DFT results

PbSn4Se5 (I4/mmm); SCAN; cell volume per atom 27.5 A^3/atom
ScIn2BN4 (P3m1); r²SCAN; cell volume per atom 13.1 A^3/atom